DFT results

| crystal | method | remark | Hf–C distance in the transition state, breaking bond [Å] | abs(ν_imag) at the TS, rigid slab [cm-1] | net Bader charge of the adsorbate at the transition state [e] | zero-point energy correction to the forward activation energy [eV] |
|---|---|---|---|---|---|---|
| reaction HfCpNCl2* → HfNCl2* + (Cp)* on Hf/N-terminated HfN(100) | rev-vdW-DF2 | the saddle is mainly another motion than the bond's breaking | 2.41 | 48 | -1.54 | -0.08 |